DFT results

[r²SCAN+rVV10] OH-terminated amorphous SiO2 (4.1 OH nm⁻²), reaction O-[C10H23Si]* + MoO2Cl2 → O-MoOCl2(O[C10H23Si])* at a full inhibitor layer of (dimethylamino)dimethyl(octyl)silane (bound by SiMe2(nOct)(NMe2) + H* → SiC10H23* + C2H7N; 2.8 per nm²), 1.45 nm² cell (remark: not checked against measurements; an unconfirmed saddle; one patch of a glass that a learned potential made; the slab has a lower form): transition-state energy referenced to the reactants at infinite separation = 1.34 eV, reaction barrier from the adsorbed state = 2.01 eV
[r²SCAN+rVV10] clean (110) surface of tungsten, reaction [C4H9S]* + Hf(NEtMe)4 → NEtMe* + [C4H9S]Hf(NEtMe)3 (Hf(NEtMe)4 = tetrakis(ethylmethylamido)hafnium) at a full inhibitor layer of butanethiol (bound by BuSH → C4H9S* + ½ H2; 6.1 per nm²), less one molecule per cell,, 1.48 nm² cell (remark: not checked against measurements; from a constrained structure, not a true saddle; the reference layer relaxed to a lower form): transition-state energy referenced to the reactants at infinite separation = 6.92 eV, reaction barrier from the adsorbed state = 7.64 eV